Calculated properties

HSE06 gives an Si2=N• dangling bond near the Si3N4/polar Al0.25Ga0.75N interfaces (depth 1.8 Å in a-Si3N4 from interface 2 with the N face (000-1) of Al0.25Ga0.75N) (remark: one site in one model; shallow levels aren't counted) a stable charge with the Fermi level at the VBM of Al0.25Ga0.75N of 0.00 e and a stable charge with the Fermi level at the CBM of Al0.25Ga0.75N of -1 e.